DFT results

Compound	Case	Method	Remark	Al 2p3/2 BE (vs. E_vac of the adsorbate-free surface, one-point calibration to experiment) [eV]
clean α-Al₂O₃(0001)	surface Al atom (bonded to 4 O; 1.9 Å below the adsorbate-free surface's top heavy atom) beside the adsorbed product of the step SiCl3* → SiCl2* + Cl* (earlier: Si2Cl6 dissociates at its bond to SiCl3; SiCl3 = trichlorosilyl), surface concentration Γ = 0.73 nm⁻²	HSE06 ΔSCF on r²SCAN+rVV10 geometries	its lab check passed, but had no case like this; its calibration, in a metal, may not carry over; the product may have lower forms	79.76